Zr4Li (C2/m, No. 12)
functional: DFT-r2SCAN
density of states within about 0.2 eV of the Fermi energy: 1.028 states/eV per atom

Zr4P3O (Cmmm, No. 65)
functional: MS-PBEl
density of states within about 0.2 eV of the Fermi energy: 0.519 states/eV per atom

Sc2Pd3Ag (P4mm, No. 99), under biaxial strain of +2% in the (001) plane, other dimensions fixed
functional: r2SCAN+rVV10
density of states within about 0.2 eV of the Fermi energy: 0.564 states/eV per atom

ScNi2Ga7 (I4/mmm, No. 139), using the ScPt2Ga7 cell parameters
functional: DFT-r2SCAN
density of states within about 0.2 eV of the Fermi energy: 0.291 states/eV per atom

Sr2FeIr4Ge3 (P-4m2, No. 115)
functional: LDA+SOC
density of states within about 0.2 eV of the Fermi energy: 0.646 states/eV per atom
maximum local spin moment: 2.467 μ_B
maximum on-site orbital magnetic moment (absolute value): 0.099 μ_B

Ca2MgNi4Ga3 (P-4m2)
functional: DFT-PBEsol
density of states within about 0.2 eV of the Fermi energy: 0.661 states/eV per atom

Gd2AgZn (P4/mmm, No. 123), biaxial ε∥ = +2%, (001) plane
functional: DFT-r2SCAN
density of states within about 0.2 eV of the Fermi energy: 0.744 states/eV per atom
mean Fermi velocity ⟨vF⟩: 3.593 10⁵ m/s
spin polarization P close to the Fermi level: 21.18 %
maximum local spin moment: 6.952 μ_B
elastic strain energy: 4.587 meV per atom
mean in-plane stress σ∥ (positive = tensile): 1.529 GPa

Zr3AlN (Cmcm, No. 63), uniaxially strained by +3% along [001]
functional: r2SCAN+D3(BJ)
density of states within about 0.2 eV of the Fermi energy: 0.513 states/eV per atom
elastic strain energy: 10.19 meV per atom
tension-positive uniaxial stress: 6.272 GPa